compound, symmetry, method, result
Ti₄SiGe₃, "Cm, no. 8", DFT (PBEsol), density of states within about 0.4 eV of the Fermi level 0.500 states/eV per atom; shear modulus (Hill average) 80.12 GPa; Young's modulus (Hill average) 202.4 GPa; highest zone-centre vibration of the computed cell 392.7 cm⁻¹; energy of mixing from TiSi and TiGe in the Cmcm structure 7.378 meV/atom; Poisson's ratio (Hill average) 0.263
AlTi₃N, "P4/mbm, no. 127", WC, density of states within about 0.4 eV of the Fermi level 0.845 states/eV per atom
AlRuTi₆C₄, "P6̄m2, no. 187", DFT (PBEsol), density of states within about 0.4 eV of the Fermi level 0.392 states/eV per atom; shear modulus (Hill average) 112.1 GPa; Young's modulus (Hill average) 282.4 GPa; elastic constant C11 398.3 GPa; elastic constant C12 98.94 GPa; elastic constant C13 100.7 GPa
CuPSe, "Pnma, no. 62", rSCAN, density of states within about 0.4 eV of the Fermi level 0.185 states/eV per atom